First-principles data

Cu2CdGeSeS3 [Cm] / r2SCAN (remark: signs depend on the cell's orientation) / e11 component of the piezoelectric stress tensor: 0.02 C m⁻² / e12 component of the piezoelectric stress tensor: -0.01 C m⁻² / e13 component of the piezoelectric stress tensor: -0.02 C m⁻² / e15 component of the piezoelectric stress tensor: 0.25 C m⁻² / e24 component of the piezoelectric stress tensor: -0.20 C m⁻² / e26 component of the piezoelectric stress tensor: -0.02 C m⁻²
HfCrSi [Pnma] / r2SCAN / per cent change in a-axis length for a unit-cell volume change of 1 per cent: 0.25 / percent change in lattice parameter b per 1% change in volume: 0.48 / percentage change in lattice constant c for a volume change of 1%: 0.27